{"formula": "Zn4AlAsS4", "sg": "Cmc21", "xc": "r²SCAN", "magnetic moment [μB/atom]": 0.0}